Formula & Space group & Case & experiment & Functional & Remark & net magnetization [μB/atom] \\
\hline
tetragonal Zn2Fe(001) slab & #141 & film thickness 16.3 Å & - & PBEsol & - & 0.7 \\
brucite-type H2CoO2 & - & sheet, 4 layers thick & - & r2SCAN+rVV10 & - & 0.6 \\
cotunnite-type manganese(II) fluoride & #62 & - & - & PBEsol & not the ground state & 1.7 \\
CrSb3Se4S4 & C2/m & - & - & r2SCAN+rVV10 & - & 0.2 \\
trigonal CrMgRbF6 & #149 & - & - & r2SCAN+rVV10 & - & 0.3 \\
cubic Tl3Sm & #221 & - & - & r²SCAN & - & 1.5 \\
Ni (nickel) & - & (111) face, film thickness 10.0 Å & - & PBEsol & - & 0.6 \\
MnCs2Br6 & - & (111) film, thickness t ≈ 12 Å (ordered-cell indices), Rb substitution at the outermost Cs sites & - & PBEsol & - & 0.3 \\
hexagonal Gd2O2S & P-3m1 & (11-20) surface, 7.6 Å film & - & HSE06 & - & 2.8 \\
WCo8 & I4/mmm & (001) surface, 5.2 Å film & - & HSEsol & - & 1.4 \\
orthorhombic CoFe5Hf6(001) slab & #71 & film thickness 13.2 Å & - & r²SCAN & - & 0.3 \\
cubic Mn3Ge & #221 & - & Mn3Ge (D0_22, I4/mmm): saturation moment per atom 0.23 μB (298 K, composition Mn3.4Ge) & HSE06 & - & 2.4 \\
tetragonal Co2FeCr & #119 & - & - & PBEsol & doubtful & 0.5 \\
monoclinic Co4FeGe & #12 & - & - & HSE06 & - & 1.7 \\
cubic Ir3Mn & #221 & - & - & vdW-DF-cx & - & 0.5 \\
orthorhombic Cu2Co5(100) slab & #71 & film thickness 4.9 Å & - & r²SCAN & - & 1.4 \\
Ca2MnBr6 & C2/m & sheet, 1 layer & - & HSE12s & - & 0.6 \\
LaCr2SiGeC & P4mm & - & - & PBEsol & - & 0.1 \\
D019 GaFe3(10-10) slab & #194 & film thickness 13.2 Å & - & r²SCAN & - & 1.8 \\
trigonal FeRuSrO6 & #149 & - & - & r²SCAN & - & 0.7 \\
tetragonal FeScC2(100) slab & #129 & film thickness 8.3 Å & - & r²SCAN & - & 0.5 \\
ZrMn6Ge6 & P6/mmm & - & - & PBEsol & - & 0.9 \\
hexagonal Mn3Ti2Si(10-10) slab & #194 & film thickness 4.1 Å & - & r²SCAN & doubtful & 1.2 \\
orthorhombic NbTaV2O8(001) slab & #71 & film thickness 10.0 Å & - & HSE06 & - & 0.3 \\